Crystal  Space group  System  Method  Remark  Magnetic moment per atom [μ_B/atom]
MnOF  Pnma  sheet, 2 layers  LDA  -  1.33
orthorhombic Mn₃Fe₂RuAs₃  Amm2, No. 38  -  LDA  -  1.38
tetragonal Mn₄Ru₂SiGe  P4̄m2, No. 115  -  revTPSS  doubtful  0.50
(101)-oriented tetragonal KFe₂As₂ surface  I4/mmm, No. 139  d_slab = 7.2 Å  r²SCAN  -  1.06